{"formula": "free-standing wurtzite (P6_3mc) AlN(11-20) slab with 5 cation layers", "case": "before adsorption", "xc": "r²SCAN+rVV10", "remark": "not checked against measurements", "surface stress f_xx (x along the 4.97 Å cell edge, tensile > 0) [N/m]": -0.74, "transverse surface stress (90° to the 4.97 Å cell axis, tensile > 0) [N/m]": -0.73, "absolute in-plane shear surface stress parallel to the 4.97 Å cell edge [N/m]": 0.00}
{"formula": "fully H-covered Si(110) surface (one terminal H per first-layer Si)", "case": "band of the bend of SiH bonded to three Si (6 modes per cell) at the reacting site before the step Si-H* + SiMe3(NMe2) → Si-SiMe3* + HNMe2, 1.3 nm² surface cell", "xc": "r²SCAN+rVV10", "remark": "not checked against measurements; this method's intensities are noisy on Si and Ge, and weak ones by twofold or more", "IR intensity per cell with the field normal to the surface [km/mol]": 3.4}
{"formula": "gas-phase reaction Ti(OMe)4(NCMe) → Ti(OMe)4 + MeCN", "case": "NCMe: acetonitrile", "xc": "ωB97M(2)//PBE0-D3(BJ)", "remark": "not checked against measurements; a ligand is only loosely held", "bond dissociation energy at 298 K (as an enthalpy) [kJ/mol]": 22.5}
{"formula": "quartz (SiO2)", "sg": "P3221, #154", "case": "silicon vacancy (V(Si)), net magnetization 0 μB (q = 0), 1 μB (q = -1), metastable geometry for q = 0", "xc": "HSE06", "remark": "may be a broken-symmetry spin state; one charge is never the lowest (negative U); one vibration describes it poorly; from an extrapolated curve; such barriers missed their lab check, and real ones can be far lower", "classical hole-capture energy barrier from the crossing of the configuration-coordinate curves, initial charge -1 [eV]": 0.62}
{"formula": "RhAl", "sg": "Pm-3m", "case": "O trapped at a vacancy of Al, O next to 4 Al and 1 Rh, one Rh atom moved from its own site to a site of Al, including the vacancy's formation, O taken from O2 gas, removed Al referred to the pure element", "xc": "r²SCAN", "remark": "not checked against measurements", "dissolution energy neglecting zero-point vibrations [eV]": 2.19, "ZPE-corrected solution energy [eV]": 2.20}
{"formula": "amorphous InGaZnO4 quenched at 3 K/ps", "case": "In atom (bonded to 5 O; to 6 O without the defect; 2.72 Å from the defect) at interstitial H (charge -1; as a hydroxyl; nearest metals Zn at 2.3 Å, Zn at 2.6 Å, Zn at 2.6 Å, In at 2.7 Å and Zn at 2.9 Å)", "xc": "HSE06 on r²SCAN geometries", "remark": "such values missed their lab check, which had only other elements; a learned potential made the glass; metals trap two of the electrons, and in HSE06 such forms are almost never as stable as charge +1; includes a lasting rearrangement of the glass; the sign means little, as η is near 1", "quadrupole coupling constant C_Q of ¹¹⁵In [MHz]": 159}
{"formula": "WCl5 surface species on an WSi2(112) slab (tetragonal, Si-terminated)", "xc": "detailed balance with unit sticking on rev-vdW-DF2", "remark": "this method missed its lab check on binding energies", "log10 of the desorption rate constant in s⁻¹ at 200 °C": -11.9, "log10 of the desorption rate constant in s⁻¹ at 300 °C": -6.7, "log10 of the desorption rate constant in s⁻¹ at 400 °C": -3.0}
{"formula": "gas-phase reaction InH2(NHtBu) → InH + tBuNH2", "xc": "PBE0-D3(BJ)", "absolute value of the TS imaginary frequency [cm^-1]": 1267, "d(In-H) of the breaking bond in the transition state [Å]": 1.791, "d(In-N) of the breaking bond in the transition state [Å]": 2.204, "r‡(N···H), forming [Å]": 1.637}